Calculated properties

* Cu$_4$CsSe$_3$ (space group P4/mmm), neutral Se-site vacancy (4-fold site), 32-atom cell: DFT (PBEsol) density of electronic states g(E) within roughly 0.4 eV on either side of the Fermi level 0.398 states/eV per atom